DFT results

H-covered 3C-SiC(001)-2×1, band of the bend of SiH bonded to two C and Si (the higher in wavenumber of 2 such; 3 modes per cell) at the reacting site before the step CH3(g) + H* → CH4(g) (at a surface Si atom), 1.5 nm² cell | rev-vdW-DF2 (remark: less sure, as it couples to atoms that were held) | harmonic wavenumber (intensity-weighted mean) 722 cm-1
isolated slab with 6 metal-atom layers built from bulk ferroelectric Pca21 ZrO₂ in the (100) orientation, polar axis c, 2×1 cell, bare | HSE06 on r2SCAN+rVV10 geometries (remark: not checked against measurements; the k-mesh can miss a band edge) | ionisation energy (mean of both faces) 8.30 eV | electron affinity (mean of both faces) 3.19 eV | calculated band gap (counting any surface states) 5.10 eV
gas-phase dissociative ionization e⁻ + ZnCl(OPh) → ZnCl⁺ + OPh + 2 e⁻ | ωB97M-V//ωB97X-D3(BJ) (remark: not checked against measurements) | thermochemical threshold energy at 0 K 11.75 eV
ZnF⁻ + OH channel of dissociative attachment to ZnF(OH) in the gas phase | ωB97M-V//ωB97X-D3(BJ) (remark: not checked against measurements) | thermochemical threshold energy at 0 K 2.14 eV
reaction Mo((CH3)3CN)2(N(CH3)2)2(NH2)* → Mo((CH3)3CN)2(N(CH3)2)2(NH)* + H* on Mo/N-terminated β-Mo2N(001) | rev-vdW-DF2 | N-H distance in the transition state (breaking bond) 1.45 Å | magnitude of the transition state's imaginary frequency (rigid slab) 1365 cm-1 | net Bader charge on the adsorbate in the transition state -1.31 e | zero-point correction to the forward barrier -0.15 eV
OH-terminated α-quartz SiO₂(0001) (9.7 geminal silanols/nm²), etch step (*O)2Si(OH)2 + HF(g) + HF(g) → (*O)2SiF(OH) + HF(g) + H2O(g) (HF replacing OH, with a second HF as the proton's relay), 1.44 nm² cell | r2SCAN+rVV10 | length of the new Si-F bond in the product 1.59 Å
RuH₂(PF₃)₄* + H* -> RuH(PF₃)₄* + H₂* on Ru (0001) | r2SCAN+rVV10//rev-vdW-DF2 (remark: this method puts whole depositions too far uphill; an adsorbed state has a lower form, perhaps behind a barrier; a bond is so stretched that an adsorbate may be little more than its pieces) | reaction energy (each species adsorbed separately) -1.62 eV
surface step Al(CH₃)₂* + IrCl(CO)₃* → Al(CH₃)₂Cl* + Ir(CO)₃* on the Al/Ir-terminated (110) face of IrAl | harmonic transition-state theory on RPBE//rev-vdW-DF2 | log10 of the forward rate constant in s⁻¹ (200 °C, per site at unit coverages) 10.6 | log10 of the forward rate constant in s⁻¹ (300 °C, per site at unit coverages) 11.1 | log10 of the forward rate constant in s⁻¹ (400 °C, per site at unit coverages) 11.4 | log10 of the backward rate constant in s⁻¹ (300 °C, per site at unit coverages) 1.5
polar Pca2₁ phase of Hf₀.₇₅Zr₀.₂₅O₂ with 3.12 cat.% Ba and compensating vacancies on 1.56% of O sites, stress-free, one quasi-random Hf23Zr8BaO63 cell | r2SCAN+rVV10 | effective coordination number of Ba 7.0 | mean bond length of Ba 2.593 Å | effective coordination number of Hf 6.7 | mean bond length of Hf 2.131 Å | effective coordination number of Zr 6.5 | mean bond length of Zr 2.137 Å
amorphous Al₂O₃ with 7.2 OH/nm², H2 adsorbed on a full inhibitor layer of pivalic acid (bound by tBuCOOH + OH* → C5H9O2* + H2O; 3.6 per nm²), 1.11 nm² cell, gas at 10 Pa | transition-state theory on optB88-vdW//r2SCAN+rVV10 (remark: r2SCAN+rVV10 missed its lab check on layers' densities and losses; one patch of a glass that a learned potential made; the slab has a lower form) | log10 of the equilibrium fractional coverage by the intact molecule, ignoring reactions (250 °C) -6.9
MoCp(CO) adsorbed on Mo(110) | optB88-vdW//rev-vdW-DF2 (remark: the same calculation in rev-vdW-DF2 missed its lab check; close to its periodic image, so may depend on the cell's size) | formation energy (against Mo(s), CH4(g), H2O(g) and H2(g)) 4.95 eV
amorphous Si₃N₄ bearing 4.3 NH₂ groups and 4.3 NH groups per square nanometer, F atom (bonded to W, and to Si of the surface) of intact adsorbed WF6, coverage 0.86 per nm² | HSE06 ΔSCF on r2SCAN+rVV10 geometries (remark: its lab check passed, but had no case like this; one small patch, and a learned potential made the glass; the surface is metastable, as it has a lower form; partly dissociated, with a bond stretched by over 18%) | core-level F 1s binding energy (from the vacuum level of the adsorbate-free surface, calibrated to one measured line) 689.21 eV
single gas-phase pair of neutral Rh and I atoms, lowest electronic state found, spin-unrestricted | scalar-relativistic Hartree-Fock (remark: unlike r2SCAN's) | net number of unpaired spins (0.35 Å apart) 4 | net number of unpaired spins (0.5 Å apart) 2 | net number of unpaired spins (0.7 Å apart) 2
low-density amorphous structure of InGaZnO₄ at 4.75 grams per cubic centimetre, O atom (bonded to 1 In, 1 Ga and 1 Zn; 1.59 Å from the defect) at interstitial H (charge -1; as a hydroxyl; nearest metals Ga at 2.4 Å, Zn at 2.7 Å, In at 2.7 Å, In at 2.9 Å and Ga at 2.9 Å) | HSE06 on r2SCAN geometries (remark: such values missed their lab check; a learned potential made the glass; it may ionize in a larger cell; metals trap two of the electrons, and in HSE06 such forms are almost never as stable as charge +1) | quadrupole coupling C_Q of ¹⁷O 3.91 MHz
dissociative electron attachment to gas-phase NH₂ yielding NH⁻ + H | CCSD(T)//ωB97X-D3(BJ) (remark: not checked against measurements) | thermochemical threshold energy at 0 K 3.63 eV
Si(111), with one H on each top Si atom, etch step (*Si)3SiH + H2O2(g) → (*Si)3Si(OH) + H2O(g) (H2O2 replacing H), 1.15 nm² cell | ωB97M-V//r2SCAN+rVV10 (remark: not checked against measurements) | reaction energy (from the separated reactants to the separated products) -4.27 eV
the gas-phase dissociative ionization e⁻ + Co(OH)2 → Co(OH)⁺ + OH + 2 e⁻ | ωB97M-V//ωB97X-D3(BJ) (remark: not checked against measurements) | thermochemical threshold energy at 0 K 12.29 eV
reaction AlH2(dmap)* → AlH(dmap)* + H* on Al/Ni-terminated NiAl(110), dmap: 1-dimethylamino-2-propoxide | harmonic transition-state theory on r2SCAN+rVV10//rev-vdW-DF2 (remark: the same calculation in rev-vdW-DF2 missed its lab check on barriers) | log10 of the forward rate constant in s⁻¹ (200 °C) 13.0 | log10 of the forward rate constant in s⁻¹ (300 °C) 13.1 | log10 of the forward rate constant in s⁻¹ (400 °C) 13.1 | log10 of the backward rate constant in s⁻¹ (300 °C, per site at unit coverages) 10.7 | log10 of the reaction probability per collision from the gas (300 °C) 0.0
gaseous RuF2(OH)⁺, triplet, cation of: difluoro(hydroxo)ruthenium | ωB97M-V//ωB97X-D3(BJ) (remark: the singlet is spin-contaminated, so the true gap is probably about twice this) | electronic energy of the singlet relative to the triplet 0.35 eV
bare Cu(111) slab, C atom (in C5CrO5; bonded to O and Cr, and to Cu of the surface; one of 4 alike) of reacted Cr(CO)6 (split into C5CrO5 (on Cu) and CO (on Cu)), coverage 1.14 per nm² | r2SCAN on r2SCAN+rVV10 geometries (remark: other products may be lower) | Bader charge of C (ground state) 0.81 e | Bader charge of C (with the core hole, counting its charge) 0.19 e | adsorbate's gain of Bader electrons with the core hole (which overstates the charge transfer) 0.88
gaseous SnH3(vinyl), name: trihydrido(vinyl)tin | binary-encounter-Bethe (BEB) theory on Hartree-Fock orbitals with an ωB97M-V threshold (remark: not checked against measurements) | total electron-impact ionization cross section at 100 eV 9.26 Å² | total electron-impact ionization cross section at 200 eV 6.99 Å² | total electron-impact ionization cross section at 500 eV 3.95 Å² | total electron-impact ionization cross section at 1000 eV 2.36 Å²
bare C54-TiSi2(001), reaction Ru(EtCp)(NC4H4) → Ru(EtCp)* + NC4H4* (Ru(EtCp)(NC4H4) = (ethylcyclopentadienyl)(pyrrolyl)ruthenium), 1.57 nm² cell | r2SCAN+rVV10 (remark: this method missed its lab check on barriers; a higher saddle may lie on the way; the slab has a lower form) | transition-state energy (relative to the separated reactants) -3.83 eV
near-interface O vacancy with H incorporated in an amorphous Al₂O₃/bixbyite In₂O₃(001) stack, 4.7 Å into the bixbyite In2O3 from interface 1 | DFT (r2SCAN) (remark: one site in one model; the passivant doesn't stay bonded at the defect; not checked against measurements) | binding energy (positive if bound) relative to a free H atom (charge +2 before and after) 1.85 eV
Co(0001) (clean surface), MoCl5 adsorbed on a full inhibitor layer of acetylacetone (enol) (bound by Hacac → C5H7O2* + ½ H2; 2.7 per nm²), less one molecule per cell,, 1.47 nm² cell | r2SCAN+rVV10 (remark: not checked against measurements; the inhibitors move aside, over an unknown barrier) | molecular adsorption energy (negative if bound) -4.50 eV
HZO (HfZrO₄) (Pc, No. 7), O vacancy defect neighboring Al at the Hf position (VO–AlHf), polar orthorhombic phase, Hf and Zr in alternate (001) planes, charge +2, spin 1/2, on the O site with 2 Hf and 2 Zr at a mean 2.19 Å, about C1 symmetry, nucleus: Zr with 6 O at 2.01 to 2.23 Å, 3.22 Å from the atom with the most spin | r2SCAN on HSE06 geometries | quadrupole coupling eQVzz/h of ⁹¹Zr -63.1 MHz | net spin on the atom (in its Voronoi cell) -0.005 electrons
gas-phase reaction NbFCl4 → NbCl4 + F | r2SCAN-D4//PBE0-D3(BJ) (remark: not checked against measurements) | bond dissociation enthalpy at 298 K 462.4 kJ/mol
bare RuAl (110) substrate, surface Ru atom (bonded to 6 Al and 4 Ru, and to Si of the adsorbate; level with the adsorbate-free surface's top heavy atom) beside reacted SiF4 (split into F3Si (on Ru) and F (on Al and Ru)), coverage 1.00 per nm² | PBEsol ΔSCF on r2SCAN+rVV10 geometries (remark: its lab check passed, but had no case like this; other products may be lower) | core-level Ru 3d5/2 binding-energy shift (relative to the substrate's own line) 0.19 eV
hydrogenated amorphous silicon-carbon alloy (a-SiC:H) with 42 at.% H (model composition Si₄₀C₄₄H₆₀), reaction Si-Si + H2O → Si-OH + H-Si of one molecule with one Si-Si bond, at one 2.4 Å bond picked for a low transition state, with the attacked Si bonded to 3 C and 1 Si, and the leaving Si to 3 C and 1 Si at angles of 96°, 101° and 118° to the bond, at the transition state | r2SCAN+rVV10 (remark: the glass is a bond-switching model; other bonds change too) | Bader charge of the attacked Si 2.68 e | Bader charge of the leaving Si 2.28 e | Bader charge of the molecule's O -1.26 e | Bader charge of the transferred H -0.26 e
the gas-phase ion-pair formation e⁻ + GaCl(OH2) → Ga(OH2)⁺ + Cl⁻ + e⁻ | B2GP-PLYP-D3(BJ)//ωB97X-D3(BJ) (remark: not checked against measurements) | thermochemical threshold energy at 0 K 6.41 eV
Ti(NMe2)4 adsorbed on bare InP(110), coverage 0.68 per nm², intact | r2SCAN+rVV10 | shortest bond from adsorbate Ti to surface P 2.93 Å | shortest bond from adsorbate N to surface In 2.31 Å | largest change in Ti-N bond length on adsorption 0.177 Å | largest change in C-N bond length on adsorption 0.028 Å
Si₀.₅Ge₀.₅(100)-(2×1) with one H per dimer atom, etch step (*Ge)SiH3 + H(g) → *Ge• + SiH4(g) (H• breaking the last Si-Ge back bond, from the Si side; once the site has reacted with 2 H2), at a site where one Si atom starts bonded to H at 1.48, H at 1.48, H at 1.49, Ge at 2.39 Å, 1.22 nm² cell | r2SCAN+rVV10 (remark: this method missed its lab check on barriers; its electronic state is in doubt; no saddle was found; one random arrangement of the alloy; semilocal DFT tends to lower or remove radicals' barriers) | overall barrier (largest rise from any state to a later one, desorption included) 0.24 eV
Y_Hf–V_O complex at the 180° (010) domain wall in orthorhombic Pca2_1 Hf₀.₅Zr₀.₅O₂, with the tetragonal pattern kept and the polar layers in register, cations ordered in planes that alternate along c, charge +1, defect at (0, 0, 0) and (0.25, -0.25, 0.25) of the non-polar parent's cell, 3-fold O site, one defect per 53 Å² of wall | r2SCAN+rVV10 | shortest bond of Y (at its best place at the wall) 2.14 Å | Bader charge of Y (at its best place at the wall) 2.24 e | shortest bond of Y (in its preferred domain) 2.12 Å | Bader charge of Y (in its preferred domain) 2.22 e